Computed values

formula & space group & method & remark & result \\
\hline
laitakarite (Bi$_4$Se$_2$S) & - & GFN1-xTB (tight binding) & - & atomic volume 27 Å³ per atom \\
K$_3$Ag$_3$P$_2$ & R-3m, no. 166 & PET-MAD-S 1.6 (machine-learned potential) & - & formation enthalpy -0.4 eV atom⁻¹ \\
BiSb$_3$Se$_6$ & Pm, no. 6 & RPA@r2SCAN & - & excess enthalpy over a mechanical mixture of R-3m Bi$_2$Se$_3$ and R-3m Sb$_2$Se$_3$ -0.455 meV atom⁻¹ \\
Ba$_2$AlTaO$_6$ & Fm-3m, no. 225 & DFT (LDA) & without LO-TO splitting & highest optical phonon frequency at Γ 799 cm-1 \\